Simulation summary

Ru(0001)-(2×2) with 0.25 ML of O in hcp sites, C atom (bonded to H, N and C; one of 2 alike) of intact adsorbed pyridine, coverage 0.99 × 10¹⁴ cm⁻² | PBEsol ΔSCF on r²SCAN+rVV10 geometries (remark: its lab check passed, but had no case like this) | core-level C 1s binding energy (from the Fermi level, calibrated to one measured line): 284.99 eV
a-Al<sub>2</sub>O<sub>3</sub> (7.2 OH/nm²), inhibitor layer of 1,3-diisopropylimidazol-2-ylidene (bound by IiPr → IiPr*), 1.11 nm² supercell | optB88-vdW//r²SCAN+rVV10 (remark: r2SCAN+rVV10 missed its lab check on layers' densities and losses; one more molecule would fit; one patch of a glass that a learned potential made; the slab has a lower form) | reaction energy per added molecule (from 0 to 0.9 per nm²): -2.22 eV | reaction energy per added molecule (from 0.9 to 1.8 per nm²): -0.91 eV
amorphous InGaZnO<sub>4</sub> quenched at 270 K/ps, O atom (bonded to 1 In and 2 Zn at 1.89 to 2.08 Å), sample 6, generated by quenching, no defect introduced | HSE06 on r²SCAN geometries (remark: such values missed their lab check; a learned potential made the glass) | quadrupole coupling C_Q of ¹⁷O: 4.69 MHz
an isolated pair of neutral Si and Co atoms, lowest electronic state found, head-on collision, by centre-of-mass energy | scalar-relativistic CCSD(T) (remark: not checked against measurements) | distance of closest approach (at 1000 eV): 0.4537 Å | distance of closest approach (at 3000 eV): 0.3005 Å